formula  space group  case  theory  result
trigonal Ga3AsSb2  #156  -  BLYP  cell volume per atom 30.2 Å³ per atom
hexagonal ZnS  -  pressurized to 2 GPa  r2SCAN  volumetric strain -2.339 %